## YbY2O4Cl [No. 123]
r2SCAN meta-GGA results
largest atomic magnetic moment: 0.90 μ_B
magnetization: 0.00 T
lowest energy among non-FM spin configurations, referenced to FM: -5 meV per magnetic atom

## Mg2ZnNi3O6 [No. 12]
r2SCAN meta-GGA results
largest atomic magnetic moment: 1.61 μ_B
magnetization: 0.21 T
lowest energy among non-FM spin configurations, referenced to FM: -122 meV per magnetic atom

## FeW2O6 [No. 136]
r2SCAN meta-GGA results
largest atomic magnetic moment: 3.29 μ_B
magnetization: 0.00 T
lowest energy among non-FM spin configurations, referenced to FM: -1 meV per magnetic atom

## ScRuZn [No. 63]
r2SCAN meta-GGA results
largest atomic magnetic moment: 0.29 μ_B
magnetization: 0.06 T
modulus of the electron spin polarization P(EF): 12 %
lowest energy among non-FM spin configurations, referenced to FM: 1 meV per magnetic atom

## ZrCuAl [R-3m]
r2SCAN meta-GGA results
largest atomic magnetic moment: 0.63 μ_B
magnetization: 0.23 T
modulus of the electron spin polarization P(EF): 1 %
lowest energy among non-FM spin configurations, referenced to FM: 17 meV per magnetic atom

## Cu3O4 [No. 14]
r²SCAN+rVV10 results
largest atomic magnetic moment: 0.22 μ_B
magnetization: 0.13 T
modulus of the electron spin polarization P(EF): 56 %
lowest energy among non-FM spin configurations, referenced to FM: 10 meV per magnetic atom

## BaMnZnAs2 [No. 119]
r2SCAN meta-GGA results
largest atomic magnetic moment: 3.96 μ_B
magnetization: 0.00 T
lowest energy among non-FM spin configurations, referenced to FM: -200 meV per magnetic atom

## Fe5O3Br9 [Cm]
r²SCAN+U+rVV10 results
largest atomic magnetic moment: 3.50 μ_B
magnetization: 0.00 T
lowest energy among non-FM spin configurations, referenced to FM: -254 meV per magnetic atom